## zinc-blende GaAs (F-43m), Ga on As's site next to Si on As's site, charge +1, spin 1, about Cs symmetry, nucleus: As with 4 Ga at 2.43 to 2.47 Å, 4.11 Å from the atom with the most spin, mean of 2 alike
HSE06 results
remark: the ground state is unsure; the isotropic part lacks core polarization; in a test radical the isotropic part was over 25% off the all-electron value
⁷⁵As hyperfine principal component A_1 (ordered by increasing magnitude): 0.20 MHz
arsenic-75 hyperfine tensor eigenvalue with the middle absolute value: -0.86 MHz
⁷⁵As A-tensor principal value A_3 (ordered by increasing magnitude): 29.1 MHz